Simulation summary

TASK predicts that In on Si's site near the interface of amorphous SiO2 on amorphous InGaZnO4 (5.8 Å into the amorphous SiO2 from interface 2, at a site bonded to 4 O) (remark: one site in one model; a metastable level in HSE06; involves a charge at which the stack's own anions bond to each other; not converged with the cell's size; the same calculation in HSE06 missed its lab check) has a (+1/0) charge transition level above the VBM of amorphous InGaZnO$_4$ of 1.04 eV.
ωB97X-D3(BJ) gives the gas-phase transition state for the protolysis VOCl$_3$ + CH$_3$CH(CH$_3$)OH → VO(CH$_3$CH(CH$_3$)O)Cl$_2$ + HCl (along the singlet reaction coordinate) a V-Cl distance (breaking bond) of 2.69 Å, a Mayer bond order for the V-Cl bond being cleaved of 0.48, a H-O distance (breaking bond) of 1.32 Å, a Mayer bond order for the H-O bond being cleaved of 0.27, a forming V–O bond length of 1.86 Å and a Mayer bond order of the incipient V···O bond of 0.74.
BEEF-vdW on rev-vdW-DF2 geometries gives an ordered monolayer of the silanetriol C6H3F5O3Si (O-H* + R-Si(OH)3 → O-Si(OH)2R* + H2O, R = pentafluorophenyl) on α-quartz SiO$_2$(0001) surface with a geminal silanol density of 9.7 nm⁻² (surface density 3.25 molecules per nm², 2 in each cell) (remark: this kind of calculation missed its lab check; such changes were mostly too negative; the silanes aren't cross-linked; includes a rearrangement of the surface) a work function change upon coating (vacuum level shift, no band bending) of 0.36 eV.
r2SCAN on r2SCAN+rVV10 geometries gives one Ar atom in amorphous ZrSiO4 (remark: not checked against measurements; a learned potential made the glass) an E(host + gas) − E(host) − E(free gas) at the most stable site (median of 5 cells) of 0.55 eV.
r2SCAN meta-GGA predicts that S trapped at a vacancy of Si in TiSi (Pnma) (S next to 7 Ti and 2 Si) has a S Bader charge of -1.50 e and a S Bader volume of 18.6 Å³.
r2SCAN+rVV10 predicts that a W atom (in F4W; bonded to 4 F, and to N and 2 Ti of the surface) of the adsorbed product of the step WF5* → WF4* + F* (earlier: WF6 dissociates at its bond to F) on bare TiN(100) (coverage 0.86 per nm²) (remark: the product may have lower forms) has a shortest W–F bond of 2.00 Å, a longest W–F bond length of 2.06 Å, an interatomic distance of the W-N bond (adsorbate to substrate) of 1.98 Å, an interatomic distance of the W-Ti bond (adsorbate to substrate) of 2.58 Å and a z coordinate relative to the highest non-hydrogen atom of the slab without adsorbate of 1.8 Å.
HSE06 on r2SCAN geometries predicts that an O atom (bonded to 1 In and 2 Ga; 3.40 Å from the defect) at an O vacancy holding two H (charge +2; as one H on metal and a hydroxyl; the missing O was bonded to 3 Ga; nearest metals Ga at 1.8 Å, Ga at 2.3 Å, Ga at 2.7 Å, Ga at 3.0 Å and Ga at 3.0 Å) in amorphous In-Ga oxide (In:Ga = 1:2) (remark: such values missed their lab check; a learned potential made the glass) has a C_Q(¹⁷O) of 5.75 MHz.
r2SCAN meta-GGA predicts that an O atom (bonded to 4 Zn; 3.70 Å from the defect) at an O vacancy holding one H (charge -1; as H on metal; the missing O was bonded to 2 In and 2 Zn; nearest metals Zn at 2.1 Å, In at 2.2 Å, In at 2.3 Å, Zn at 2.8 Å and Zn at 3.0 Å) in amorphous In-Zn mixed oxide with a molar In-to-Zn ratio of 1:3 (remark: such values missed their lab check; a learned potential made the glass; it may ionize in a larger cell; metals trap two of the electrons, and in HSE06 such forms are almost never as stable as charge +1) has a C_Q(¹⁷O) of -1.35 MHz and an electric-field-gradient (EFG) asymmetry η of 0.72.
rev-vdW-DF2 predicts that the reaction Ti(N(CH3)2)2Cl2* + H* → Ti(N(CH3)2)2Cl* + HCl* on Si-terminated C54-TiSi2(111) precovered with 13.9 H per nm² (1.36 nm² cell) (remark: this method missed its lab check on clean surfaces' barriers; the barrier may be too high, as the path starts above the reactants' lowest state; the surface itself rearranges; the layer rearranges into a higher form than its reference, and a lower one may exist; may include a further rebuilding of the surface; it binds differently on the clean surface) has a difference in gas-referenced transition-state energy between the covered and clean surfaces (covered − clean) of 1.52 eV.
HSE06 hybrid DFT gives an added Al atom (bonded to 5 O at 1.81 to 1.88 Å; 2.0 Å into the orthorhombic Hf0.5Zr0.5O2 from the interface) at an O vacancy with 2 Al in place of Zr and Hf beside it (charge -2; 0.8 Å into the orthorhombic Hf0.5Zr0.5O2 from the interface) in a stack of orthorhombic Hf0.5Zr0.5O2(100) on amorphous SiO2 (remark: one small model of the interface; the alloy is an ordered stand-in; includes a wider rearrangement of the stack; atoms move off their sites) a net charge on Al from ground-state IAO population analysis of 1.22 e.
DD-r2SCAN gives aluminum on the arsenic site (AlAs) in aluminium arsenide (AlAs) (μ$_{tot}$(q = -1) = 1 μB, μ$_{tot}$(q = -2) = 0 μB) (remark: such values missed their lab check) an emission linewidth at 0 K for electron capture by the -1 charge state of 0.18 eV.
HSE06 hybrid DFT gives hydrogen in an interstitial position paired with substitutional vanadium on the silicon site in 4H-carborundum (global-minimum configuration found for each charge state) (remark: not checked against measurements) a trap level E$_t$ − E$_v$ (+/0) of 1.26 eV, a pressure derivative of the (+1/0) level position above the valence-band maximum of 5 meV/GPa and a pressure coefficient of the depth of the (+1/0) charge transition level below the conduction band edge of -2 meV/GPa.
PBEsol ΔSCF on HSE06 geometries predicts that an O atom (bonded to 3 Hf at 2.01 to 2.25 Å; 0.4 Å from the defect's centre; 5.1 Å into the amorphous HfO2 from the interface) at an O vacancy (charge +2; 5.3 Å into the amorphous HfO2 from the interface) in a stack of HfO$_2$/Si(001) interface (remark: atoms' shifts narrowly missed their lab check; one small model of the interface; includes a wider rearrangement of the stack; atoms move off their sites; the defect has rebonded away from its first site) has a contribution of final-state screening to the oxygen 1s XPS shift compared with the same atom without the defect of -0.02 eV.
rev-vdW-DF2 gives the band of the bend of SiH bonded to three Si (2 modes per cell) at the reacting site after the step SnH4(g) → SnH3* + H* (at neighbouring atoms of two dimers in one row (bare Si and bare Ge)) on clean, 2×1-reconstructed (001) face of silicon (in-plane cell area of 2.4 nm²) (remark: not checked against measurements; the product may have lower forms) a per-cell infrared absorption intensity for light polarized normal to the surface of 0.2 km/mol.
r2SCAN meta-GGA predicts that the (10$\bar{1}$0) surface plane of molybdenum monocarbide (MoC) (P$\bar{6}$m2) (WC-type, stepped cut, slab 17.7 Å, a × b = 5.64 × 5.82 Å, one face, C 0.03 Å deeper than the outermost atom) has a Bader effective charge Q of -1.23 e and a shortest carbon-molybdenum distance of 2.122 Å.
HSE06 on r2SCAN geometries predicts that Fe on In's site at the P core of the 90° Shockley partial in InP (F-43m) (Burgers vector 1/6⟨112⟩, line along ⟨110⟩, glide plane (111), core structure: glide set, with the double-period reconstruction, one defect per 16.7 Å of line) (remark: the same calculation in r2SCAN missed its lab check in Si; includes the potential of a charged line, which depends on the cell) has a defect–dislocation binding energy at E$_F$ = E$_V$ + 0.55 eV, positive for attraction of 0.49 eV and a defect–dislocation binding energy at E$_F$ = E$_V$ + 1.35 eV, positive for attraction of 0.56 eV.
r2SCAN meta-GGA gives an O atom (bonded to 1 In, 1 Ga and 1 Zn; 2.90 Å from the defect) at an O vacancy (charge 0; the missing O was bonded to 1 In and 2 Ga; nearest metals Ga at 1.5 Å, Ga at 1.6 Å, In at 2.3 Å, Zn at 2.9 Å and Zn at 2.9 Å) in amorphous 1:2:1 indium-gallium-zinc oxide (remark: not checked against measurements; a learned potential made the glass; with the core hole its sign may differ) an O 1s binding energy shift in the initial-state approximation, relative to the O mean in the pristine film of -0.21 eV and a ΔE$_B$(O 1s, initial state) with respect to the same site in the defect-free cell of -0.19 eV.
r2SCAN with HSE06 band edges + a polaron self-interaction correction predicts that substitutional barium on the indium site (BaIn) in InAl$_7$N$_8$ (Cm) (ordered alloy, Ba and In chemical potentials of -2.6 and 0 eV, respectively, referenced to the pure elements) (remark: not converged with the cell's size; not checked against measurements) has a formation energy in the 0 charge state with the Fermi level at the valence band maximum of 6.83 eV.
rev-vdW-DF2 gives CCHCHCHC adsorbed on the Al/Co-terminated (110) surface of CoAl precovered with Al at 13.2 nm⁻² (in-plane cell area 0.91 nm²) (remark: this method missed its lab check on clean surfaces) a formation energy relative to CH$_4$(g) and H$_2$(g) of 5.93 eV and a weakening of adsorption relative to the clean surface (positive if weaker) of 1.23 eV.
HSE06 hybrid DFT gives the copper–aluminum complex (CuZn–AlZn) in zinc monoxide (ZnO) (charge +1, spin 1/2, about Cs symmetry, nucleus: Zn with 4 O at 1.96 to 1.97 Å, 3.28 Å from the atom with the most spin, mean of 2 alike) (remark: the isotropic part lacks core polarization) a smallest-magnitude principal value of the ⁶⁷Zn hyperfine tensor of -0.90 MHz, an intermediate-magnitude principal value of the ⁶⁷Zn hyperfine tensor of -1.38 MHz and a zinc-67 hyperfine interaction along the principal axis of strongest coupling of -1.48 MHz.
rev-vdW-DF2 gives an ordered monolayer of the carboxylic acid C7H6O2 (R-COOH → RCOO* + ½ H2, R = phenyl) on bare Ag(111) (3.97 molecules per nm², 2 per cell) (remark: this kind of calculation missed its lab check) a SAM thickness (uncoated surface's top atom to molecules' top atom, H atoms excluded) of 6.7 Å.
r2SCAN meta-GGA gives an O atom (bonded to 4 In; 2.99 Å from the defect) at an O vacancy holding two H (charge +2; as one H on metal and a hydroxyl; the missing O was bonded to 3 In and 1 Zn; nearest metals In at 2.1 Å, In at 2.1 Å, In at 2.6 Å, Zn at 2.9 Å and In at 3.2 Å) in amorphous In-Zn mixed oxide with a molar In-to-Zn ratio of 2:1 (remark: not checked against measurements; a learned potential made the glass; without the cell's charged background, about 0.2 eV higher per unit of positive charge; with the core hole its sign may differ) an O 1s binding energy shift in the initial-state approximation, relative to the O mean in the pristine film of 0.31 eV and a ΔE$_B$(O 1s, initial state) with respect to the same site in the defect-free cell of 0.39 eV.
DFT (PBEsol) gives Cl diffusion along the Σ9 (221)[1$\bar{1}$0] STGB in fcc Rh (remark: the same calculation in r2SCAN missed its lab check) a ΔE$_{seg}$ (reference: most stable solute site in bulk Rh, negative = segregation favored) of -1.20 eV.
HSE06 hybrid DFT predicts that chromium in an interstitial position (Cr$_\text{i}$) in hafnium zirconate (HfZrO$_4$) (P$\bar{1}$) (ordered structure, atoms exchanged with the bulk elements) (remark: a lower state may be missing; a hybrid suits this metal reservoir poorly; not checked against measurements) has a defect formation enthalpy with the Fermi energy at midgap of 0.65 eV, a most stable charge state with the Fermi level at midgap of 2 e, a formation energy in the +4 charge state with the Fermi level at the valence band maximum of -7.62 eV, a formation energy in the +3 charge state with the Fermi level at the valence band maximum of -6.95 eV, a formation energy in the +2 charge state with the Fermi level at the valence band maximum of -4.80 eV and a formation energy in the +1 charge state with the Fermi level at the valence band maximum of -1.06 eV.